Simulation summary

formula & case & theory & remark & mean bond length ⟨r⟩ of the stretching bonds [Å] & Cartesian IFC between the bonded atoms in the bond direction [eV/Å²] & portion of the band attributable to the stated motion [%] \\
\hline
amorphous SiO2 with 4.1 OH per nm² & band of the Si-O stretch of OH bonded to Si (mixed with the bend of OH bonded to Si; motion of the slab's own bonds; the higher in wavenumber of 2 such; one mode per cell) at the reacting site after the step O-H* + SiMe3(OMe) → O-SiMe2(OMe)* + CH4, 1.5 nm² cell & r2SCAN+rVV10 & one small patch, and a learned potential made the glass; the product may have lower forms & 1.598 & 31.4 & 63 \\